(11-21)-oriented InCuY surface in P-62m by r2SCAN meta-GGA (remark: on the YCu side of (11−21), with the saddle 1.56 eV below the gas) → r2SCAN activation energy for CO2 dissociation from the gas phase 0.00 eV
Sr2CuP2O8 in C2/m by r2SCAN meta-GGA → V/N 14.2 A^3/atom
Ca4N2S in Cmcm by r2SCAN meta-GGA → ρ_calc 2.76 g/cc, E_compound − E_competing phases 17 meV per atom, cohesive energy 4.35 eV/atom
Sn2Ca6O in Fm-3m by r2SCAN+rVV10 → shear modulus μ 40 GPa, Young modulus 93 GPa
ordered ZnTe0.5Se0.5 in P3m1 by r2SCAN+rVV10 → ρ_calc 5.54 g/cc, E_compound − E_competing phases 36 meV per atom, cohesive energy 2.79 eV/atom
SnHgCu2TeSe3 in Cm by r2SCAN+rVV10 → V/N 25.6 A^3/atom
CrCu2S4 in P-42m by HSE06 hybrid DFT → theoretical lowest direct bandgap 1.28 eV
NbInO3 in I41md by HSE06 hybrid DFT → theoretical lowest direct bandgap 1.00 eV, theoretical SOC-corrected band gap 0.44 eV
(001)-oriented ZrY4N5 surface in I4/m by r2SCAN+rVV10 → E_surf 1.40 J/m^2
CdLiAsO4 in Cmcm by HSE06 hybrid DFT → theoretical bandgap energy 4.00 eV
K4ZnP2 in R-3m, (10-17) surface by r2SCAN meta-GGA → E_surf 0.29 J/m^2
Zr in P-6m2, no spin by r2SCAN meta-GGA → ρ_calc 6.34 g/cc, cohesive energy 5.61 eV/atom, electronic DOS g(E_F) 0.707 per eV per atom [measured: Zr (P63/mmc): density 6490 kg/m³ (343 K), cohesive energy 6.316 eV per atom (0 K)]
Fe5AlSi4 in R-3m by r2SCAN meta-GGA → net magnetic moment μ 0.00 μB/atom
NpCrSr2O6 in C2/m by r2SCAN+U → ρ_calc 6.92 g/cc
(101)-oriented CuGe2As3 surface in Cc by r2SCAN meta-GGA (remark: on the second side of (101), with the saddle 0.16 eV below the gas) → r2SCAN activation energy for H2O dissociation from the gas phase 0.00 eV
CdMgPbO4 in P4122 by HSE06 hybrid DFT → theoretical lowest direct bandgap 2.17 eV
LiNi3AlO5 in Cm by r2SCAN+U → max. atomic moment 1.66 μB, μ_0M 0.00 T, E(lowest non-FM order) − E(FM) -78 meV per magnetic atom
La31Pb in Pm-3m by r2SCAN meta-GGA → net magnetic moment μ 0.00 μB/atom
pyrite-type palladium diarsenide by r2SCAN+rVV10 → net magnetic moment μ 0.00 μB/atom
Mg3V2O8 in Cmce, Rh on V's site by the study of a defect (r2SCAN, against HSE06's band edges) → energy of formation of the defect with the Fermi energy at the gap centre, in the growth limit that favours it 2.73 eV
VNb15N20 in Cm by r2SCAN meta-GGA → max. atomic moment 1.16 μB, μ_0M 0.00 T, unsigned degree of spin polarisation at E_F 0.00 %, E(lowest non-FM order) − E(FM) -23 meV per magnetic atom
ordered Hg0.5Zn0.5PbSb2 in I-4 by r2SCAN+rVV10 → incompressibility 43 GPa
Cd3Th in P63/mmc by r2SCAN meta-GGA → shear modulus μ 20 GPa, Young modulus 56 GPa
Al2BeTe4 in I-4 by HSE06 hybrid DFT → theoretical bandgap energy 2.45 eV
fcc arsenic, treated as non-magnetic by r2SCAN meta-GGA → ρ_calc 6.52 g/cc, cohesive energy 2.11 eV/atom, electronic DOS g(E_F) 0.568 per eV per atom [measured: As (R-3m): cohesive energy 302.5 kJ/mol (atomisation enthalpy); As (trigonal, R-3m): density 5.7 g/cm³ (298 K)]
Re2O5(SO4)2 in Pba2 by r2SCAN+rVV10 → E_form -1.47 eV/atom
Sc4S5 in I4/m by r2SCAN meta-GGA → E_form -2.20 eV/atom
CaMg4Fe3P16O48 in P-1 by r2SCAN+U (remark: the magnetic order is undecided) → max. atomic moment 3.49 μB, μ_0M 0.05 T, E(lowest non-FM order) − E(FM) -1 meV per magnetic atom
ZnFe in P4/mmm by r2SCAN meta-GGA → max. atomic moment 2.73 μB, μ_0M 1.18 T, unsigned degree of spin polarisation at E_F 38 %, E(lowest non-FM order) − E(FM) 50 meV per magnetic atom
NbK3Se4 in Pnma by r2SCAN+rVV10 → net magnetic moment μ 0.00 μB/atom
ordered Nb2In0.5Al0.5C in P-6m2 by r2SCAN meta-GGA → net magnetic moment μ 0.00 μB/atom
Mo3Y2Ge4 in Pnma by r2SCAN meta-GGA → E_form -0.57 eV/atom